First-principles data

LAK run on MoW2Ge (space group Ama2) finished: density of states within about 0.2 eV of the Fermi energy = 0.443 states/eV per atom
HLE17 run on V2NbHfN4 (space group #123) finished: density of states within about 0.2 eV of the Fermi energy = 0.569 states/eV per atom, spin polarization ratio near the Fermi energy = 60.88 %, largest local magnetic moment (spin contribution) = 2.289 μ_B
HSE06 hybrid DFT run on SnLu3C (space group #221) finished: density of states within about 0.2 eV of the Fermi energy = 0.337 states/eV per atom
r2SCAN+SOC run on Nb5C4N (space group R-3m), at 5 GPa finished: density of states within about 0.2 eV of the Fermi energy = 0.364 states/eV per atom
PBEsol+D3(BJ) run on In2GaPBi2 (space group I-4m2) finished: density of states within about 0.2 eV of the Fermi energy = 0.091 states/eV per atom
HISS run on Ba3C (space group Cmme) finished: density of states within about 0.2 eV of the Fermi energy = 1.034 states/eV per atom
r2SCAN meta-GGA run on AlB2-type USi2, (10-10) in-plane biaxial strain of +3%, no out-of-plane cell relaxation (remark: doubtful: the cell isn't fully relaxed) finished: density of states within about 0.2 eV of the Fermi energy = 1.308 states/eV per atom, ⟨vF⟩ = 2.286 10⁵ m/s, spin polarization ratio near the Fermi energy = 57.01 %, largest local magnetic moment (spin contribution) = 2.127 μ_B, strain-induced change in total energy = 35.03 meV/atom, mean in-plane stress σ∥ (positive = tensile) = 6.644 GPa
GGA-PBEsol run on Fe4NiGa2 (space group R-3m) finished: density of states within about 0.2 eV of the Fermi energy = 0.457 states/eV per atom, spin polarization ratio near the Fermi energy = 12.56 %, largest local magnetic moment (spin contribution) = 2.179 μ_B
HSE06 hybrid DFT run on WMo5Al2 (space group P-4m2) finished: density of states within about 0.2 eV of the Fermi energy = 0.370 states/eV per atom
GGA-PBEsol run on ZrCu3S4 (space group P-43m), -1.5% biaxial strain in the (001) plane finished: density of states within about 0.2 eV of the Fermi energy = 0.916 states/eV per atom, strain-induced change in total energy = 3.436 meV/atom, mean in-plane stress σ∥ (positive = tensile) = -1.531 GPa
DFT-LDA run on Al2In (space group #139) finished: density of states within about 0.2 eV of the Fermi energy = 0.419 states/eV per atom, ⟨vF⟩ = 12.03 10⁵ m/s
MVS run on Zn2Cr4CN (space group #164) finished: density of states within about 0.2 eV of the Fermi energy = 0.806 states/eV per atom